Computed values

At the HSE06 ΔSCF level, an O atom (bonded to 2 Si at 1.61 to 1.67 Å with an angle of 131°; 3.1 Å from the defect's centre; 1.5 Å into the amorphous SiO2 from the interface) at a Si dangling bond (backed by two Si and one Ge, a centre of the Pb family) (charge -1; 0.7 Å into the Si0.5Ge0.5 from the interface) in a stack of SiO2/Si0.5Ge0.5(001) strained to Si (remark: atoms' shifts narrowly missed their lab check; one small model of the interface; the alloy is an ordered stand-in) shows a ΔBE(O 1s) vs. the interior mean of defect-free amorphous SiO2 of -1.51 eV.

According to r2SCAN ΔSCF on r2SCAN+rVV10 geometries, an O atom (bonded to N of the surface) of reacted O2 (split into O (on N) and O (on Si)) on amorphous Si2N2O surface bearing 1.7 NH2, 3.4 OH and 3.4 NH nm⁻² (adsorbate coverage of 0.85 per nm²) (remark: not checked against measurements; one small patch, and a learned potential made the glass; the surface is metastable, as it has a lower form; other products may be lower; less sure, as electrons probably drifted into a level that the hole pulls down) has an O 1s binding energy shift relative to O bonded to 2 H in gas-phase H2O of -1.93 eV and a core-hole screening part of the O 1s CLS relative to O coordinated to 2 H in an isolated H2O molecule of -4.34 eV.

According to HSE06 ΔSCF, an O atom (bonded to 3 Si at 1.77 to 1.93 Å; 2.6 Å from the defect's centre; 0.6 Å into the Si from the interface) at interstitial H (charge +1; 0.1 Å into the Si from the interface) in a stack of Si4O5N2 on Si(001) (remark: atoms' shifts narrowly missed their lab check; one small model of the interface; includes a wider rearrangement of the stack; atoms move off their sites; includes this model's interface dipole) has a ΔBE(O 1s) vs. the interior mean of defect-free amorphous Si4O5N2 of 1.17 eV.

According to HSE06 ΔSCF on r2SCAN geometries, a carbon–lutetium defect pair (C_O–Lu_Hf) in monoclinic HfO2 (P2_1/c) (charge +3, on the O site with 3 Hf at 2.04 to 2.14 Å, atom: O with 3 Hf at 2.13 to 2.25 Å and 1 Lu at 2.21 Å, 2.2 Å from the defect) (remark: such values missed their lab check) has an O 1s binding energy shift with respect to the corresponding site in the pristine bulk of 0.79 eV and an O 1s binding energy minus its site-averaged value in the defect-free lattice of 1.05 eV.

At the LAK ΔSCF on r2SCAN geometries level, an O atom (neighbours Ga at 1.95 Å (which has 5 O), In at 2.11 Å (5 O), Ga at 2.17 Å (4 O), In at 2.26 Å (6 O); 2.43 Å from the defect) at an O vacancy with one H 2.8 Å away (charge -1; as H on metal; the missing O was bonded to 2 In and 2 Ga; the metals nearest to the vacant site are In at 1.8 Å, Ga at 1.9 Å, In at 2.2 Å, Ga at 2.5 Å and Ga at 3.6 Å) in amorphous In-Ga oxide (In:Ga = 2:1) (remark: not checked against measurements; a learned potential made the glass; metals trap two of the electrons, and in HSE06 such forms are almost never as stable as charge +1; includes a lasting rearrangement of the glass; without the cell's charged background, about 0.2 eV higher per unit of positive charge) shows an O 1s XPS binding energy shift vs. the mean over O atoms in the defect-free film of -0.23 eV.

According to r2SCAN ΔSCF, an O atom (neighbours Ga at 1.84 Å (which has 4 O), Zn at 1.87 Å (4 O), Ga at 1.93 Å (3 O); 2.63 Å from the defect) at an O vacancy holding one H (charge -1; as H on metal; the missing O was bonded to 2 Ga and 2 Zn; nearest metals Zn at 1.8 Å, Zn at 2.2 Å, Ga at 2.7 Å, Ga at 3.1 Å and Ga at 3.4 Å) in amorphous In-Ga-Zn-O (In:Ga:Zn = 1:3:6) (remark: not checked against measurements; a learned potential made the glass; it may ionize in a larger cell; metals trap two of the electrons, and in HSE06 such forms are almost never as stable as charge +1; without the cell's charged background, about 0.2 eV higher per unit of positive charge) has an O 1s XPS binding energy shift vs. the mean over O atoms in the defect-free film of -0.01 eV.

At the r2SCAN ΔSCF on HSE06 geometries level, an O atom (bonded to 2 Si at 1.64 Å with an angle of 145°; 5.0 Å from the defect's centre; 0.7 Å into the Si from the interface) at P on Si's site with added H (charge 0; 3.2 Å into the Si from the interface) in a stack of SiO2 film on the Si(001) substrate (remark: atoms' shifts narrowly missed their lab check; one small model of the interface; includes this model's interface dipole) shows a ΔBE(O 1s) vs. the interior mean of defect-free amorphous SiO2 of -1.31 eV.

At the LAK ΔSCF on r2SCAN geometries level, an O atom (neighbours Ga at 1.87 Å (which has 5 O), In at 2.09 Å (5 O), In at 2.12 Å (5 O); 2.28 Å from the defect) at an O vacancy (charge +2; the missing O was bonded to 2 In and 2 Ga; nearest metals Ga at 2.0 Å, Ga at 2.1 Å, In at 2.4 Å, In at 2.5 Å and Ga at 3.2 Å) in non-crystalline In-Ga oxide of metal composition In:Ga = 1:1 (remark: not checked against measurements; a learned potential made the glass; without the cell's charged background, about 0.2 eV higher per unit of positive charge) shows an O 1s XPS binding energy shift vs. the mean over O atoms in the defect-free film of -0.15 eV.

At the HSE06 ΔSCF level, an O atom (bonded to 1 Ga at 1.87 Å and 2 In at 2.07 to 2.22 Å; 3.4 Å from the defect's centre; 3.1 Å into the amorphous In3GaZn2O8 from the interface) at an O vacancy with added 2 H (charge +2; 1.3 Å into the amorphous In3GaZn2O8 from the interface) in a stack of amorphous HfO2 on amorphous In3GaZn2O8 (remark: atoms' shifts narrowly missed their lab check; one small model of the interface) shows a ΔBE(O 1s) vs. the interior mean of defect-free amorphous In3GaZn2O8 of 0.22 eV.

According to HSE06 ΔSCF, an O atom (bonded to 1 N at 1.48 Å and 2 Al at 1.83 to 1.96 Å; bonded to the added N; 1.3 Å into the amorphous Al2O3 from the interface) at an O vacancy with added N (charge +4; spin moment 1 μB; 0.4 Å into the amorphous Al2O3 from the interface) in a stack of amorphous Al2O3 on amorphous InGaZnO4 (remark: atoms' shifts narrowly missed their lab check; one small model of the interface; the mean of any spin-split line; includes a wider rearrangement of the stack; an unsure alignment; atoms move off their sites; the passivant doesn't stay bonded at the defect) has an O 1s core-level shift (CLS) referenced to the same atom in the defect-free cell of 3.70 eV.

According to HSE06 ΔSCF on r2SCAN geometries, an O atom (neighbours Ga at 1.80 Å (which has 4 O), In at 2.15 Å (6 O), In at 2.22 Å (6 O); 2.6 Å from the defect) at an O vacancy (charge 0; the missing O was bonded to 1 In, 2 Ga and 1 Zn; nearest metals Ga at 1.8 Å, In at 1.8 Å, Zn at 2.5 Å, Ga at 2.5 Å and Ga at 3.5 Å) in amorphous In-Ga-Zn oxide (In:Ga:Zn = 3:2:1) (remark: not checked against measurements; a learned potential made the glass) has an O 1s XPS binding energy shift vs. the mean over O atoms in the defect-free film of 0.40 eV.

At the r2SCAN ΔSCF level, La on Zr's site next to a vacancy of O in ZrSiO4 (I41/amd) (charge -1, atom: O with 1 Si at 1.61 Å, 1 Zr at 2.17 Å and 1 La at 2.36 Å, 2.4 Å from the defect) (remark: such values missed their lab check) shows an O 1s core-electron binding energy shift (ΔCEBE) relative to the pristine lattice of -0.65 eV, an initial-state term of ΔEB(O 1s) (defective minus perfect crystal) of -0.71 eV and a final-state contribution to the O 1s core-level shift relative to the perfect crystal of 0.06 eV.

According to HSE06 ΔSCF, an O atom (bonded to 2 Si at 1.62 to 1.65 Å with an angle of 122°; 2.3 Å from the defect's centre; 3.0 Å into the amorphous SiO2 from the interface at the Si face (0001) of 4H-SiC) at a Si dangling bond (backed by three O) with added Cl (charge 0; 5.0 Å into the amorphous SiO2 from the interface at the Si face (0001) of 4H-SiC) in a stack of SiO2 on the polar faces of 4H-SiC (remark: atoms' shifts narrowly missed their lab check; one small model of the interface) has a ΔBE(O 1s) vs. the interior mean of defect-free amorphous SiO2 of 0.03 eV.

According to r2SCAN ΔSCF on HSE06 geometries, an O atom (bonded to 2 Si at 1.60 to 1.63 Å with an angle of 133°; 3.3 Å from the defect's centre; 1.3 Å into the amorphous SiO2 from the interface) at a Ge dangling bond (backed by three Si) (charge 0; spin moment 1 μB; 0.6 Å into the Si0.75Ge0.25 from the interface) in a stack of SiO2 on the (001) surface of relaxed Si0.75Ge0.25 (remark: atoms' shifts narrowly missed their lab check; one small model of the interface; the alloy is an ordered stand-in; the mean of any spin-split line) has a ΔBE(O 1s) vs. the interior mean of defect-free amorphous SiO2 of -0.95 eV.

At the PBEsol ΔSCF on HSE06 geometries level, an O atom (bonded to 2 Si at 1.61 to 1.63 Å with an angle of 151°; 3.6 Å from the defect's centre; 5.4 Å into the amorphous SiO2 from the interface) at interstitial H (charge +1; 3.3 Å into the amorphous SiO2 from the interface) in a stack of amorphous Al2O3 on amorphous SiO2 (remark: atoms' shifts narrowly missed their lab check; one small model of the interface; includes this model's interface dipole) shows a ΔBE(O 1s) vs. the interior mean of defect-free amorphous Al2O3 of 1.20 eV, an O 1s binding energy shift due to initial-state effects, relative to the line averaged over the interior of the amorphous Al2O3 before the defect is introduced of 0.66 eV and a ΔBE(O 1s), final-state component, w.r.t. avg. BE inside defect-free a-Al2O3 of 0.54 eV.

According to HSE06 ΔSCF on r2SCAN geometries, the O atom (of those within 4 Å) whose 1s level changes most at interstitial H (charge -1) in amorphous In-Ga-Zn-O (In:Ga:Zn = 2:1:1) (remark: not checked against measurements; a learned potential made the glass; without the cell's charged background, about 0.2 eV higher per unit of positive charge; some sites aren't minima in HSE06; some sites include a lasting rearrangement of the glass; most sites probably have a lower form) has an average O 1s chemical shift from the mean oxygen binding energy in the defect-free film (32 sites) of -0.41 eV, an O 1s BE shift vs. the defect-free film's O mean (lowest of 32 sites) of -1.01 eV, an O 1s chemical shift with respect to the average O 1s binding energy in the defect-free film, highest of 32 sites of 0.54 eV and an average O 1s BE shift for the 6 sites with 2 In and 1 Zn nearest neighbors (vs. the O mean in the defect-free film) of -0.76 eV.

At the LAK ΔSCF on r2SCAN geometries level, an O atom (neighbours Ga at 1.82 Å (which has 4 O), Zn at 1.96 Å (4 O), Zn at 1.97 Å (4 O)) in amorphous Ga-Zn oxide (Ga:Zn = 1:5) (defect-free, quenched sample 4) (remark: not checked against measurements; a learned potential made the glass) shows an O 1s XPS binding energy shift vs. the mean over O atoms in the defect-free film of 0.01 eV.

At the LAK ΔSCF on r2SCAN geometries level, the O atom (of those within 4 Å) whose 1s level changes most at an O vacancy (charge +2) in InGaZnO4 in a low-density amorphous state at 5.53 g/cm³ (remark: not checked against measurements; a learned potential made the glass; without the cell's charged background, about 0.2 eV higher per unit of positive charge; some sites include a lasting rearrangement of the glass) shows an average O 1s chemical shift from the mean oxygen binding energy in the defect-free film (33 sites) of 0.46 eV, an O 1s BE shift vs. the defect-free film's O mean (lowest of 33 sites) of -0.92 eV, an O 1s chemical shift with respect to the average O 1s binding energy in the defect-free film, highest of 33 sites of 1.55 eV and an average O 1s BE shift for the 3 sites with 1 Ga and 3 Zn nearest neighbors (vs. the O mean in the defect-free film) of 0.77 eV.

According to HSE06 ΔSCF on r2SCAN+rVV10 geometries, an O atom (bonded to C; O-C 1.14 Å; one of 2 alike) of intact adsorbed dicobalt hexacarbonyl tert-butylacetylene on bare β-Si3N4 (0001) surface (adsorbate coverage of 0.67 per nm²) (remark: not checked against measurements; the surface is metastable, as it has a lower form; partly dissociated, with a bond stretched by over 18%; at best metastable, as a reacted form is lower; a bond of the surface opens; less sure, as electrons probably drifted into a level that the hole pulls down) has a core-level O 1s binding-energy shift (relative to O bonded to C in gaseous CCTBA) of -0.35 eV.

At the PBEsol ΔSCF on r2SCAN geometries level, a lanthanum–vacancy defect pair (La_Zr–v_O) in HfZrO4 (Pc) (polar orthorhombic phase, Hf and Zr in alternate (001) planes, charge -3, on the O site with 2 Zr at 2.04 to 2.16 Å and 1 Hf at 2.13 Å, atom: O with 2 Hf at 2.09 to 2.21 Å, 1 Zr at 2.16 Å and 1 La at 2.53 Å, 2.5 Å from the defect) (remark: such values missed their lab check) shows an O 1s binding energy shift with respect to the corresponding site in the pristine bulk of -0.72 eV and an O 1s binding energy minus its site-averaged value in the defect-free lattice of -0.50 eV.

At the r2SCAN ΔSCF on HSE06 geometries level, an O atom (bonded to 1 O at 1.46 Å and 2 Al at 1.87 to 1.90 Å; bonded to the added O; 3.4 Å into the amorphous Al2O3 from the interface) at interstitial O (charge 0; 2.9 Å into the amorphous Al2O3 from the interface) in a stack of a-Al2O3 on a-InGa3Zn2O8 (remark: atoms' shifts narrowly missed their lab check; one small model of the interface; includes a wider rearrangement of the stack; a final state kept from drawing electrons into an empty level) shows an O 1s core-level shift (CLS) referenced to the same atom in the defect-free cell of 2.56 eV.

According to HSE06 ΔSCF, an O atom (bonded to 4 Zr at 2.11 to 2.50 Å; 2.1 Å from the defect's centre; 4.4 Å into the amorphous ZrO2 from the interface) at an O vacancy (charge +2; 5.5 Å into the amorphous ZrO2 from the interface) in a stack of a-ZrO2 on a-Al2O3 (remark: atoms' shifts narrowly missed their lab check; one small model of the interface; includes a wider rearrangement of the stack) has an O 1s core-level shift (CLS) referenced to the same atom in the defect-free cell of 0.43 eV.

At the HSE06 ΔSCF on r2SCAN geometries level, an O atom (neighbours Zn at 1.92 Å (which has 5 O), In at 2.08 Å (5 O), In at 2.33 Å (6 O), In at 2.34 Å (3 O); 3.54 Å from the defect) at an O vacancy with one H 2.1 Å away (charge -1; as H on metal; the missing O was bonded to 3 In and 1 Zn; the metals nearest to the vacant site are In at 1.6 Å, In at 1.8 Å, Zn at 2.4 Å, In at 2.8 Å and In at 3.5 Å) in amorphous In-Ga-Zn-O (In:Ga:Zn = 10:1:1) (remark: not checked against measurements; a learned potential made the glass; it may ionize in a larger cell; metals trap two of the electrons, and in HSE06 such forms are almost never as stable as charge +1; without the cell's charged background, about 0.2 eV higher per unit of positive charge) shows an O 1s XPS binding energy shift vs. the mean over O atoms in the defect-free film of -0.43 eV.

At the HSE06 ΔSCF on r2SCAN geometries level, an arsenic–silicon defect pair (As_Ge–Si_Ge) in tetragonal GeO2 (charge +1, atom: O with 1 As at 1.84 Å, 1 Ge at 1.92 Å and 1 Si at 1.93 Å, 1.8 Å from the defect) (remark: such values missed their lab check) shows an O 1s core-electron binding energy shift (ΔCEBE) relative to the pristine lattice of 0.67 eV.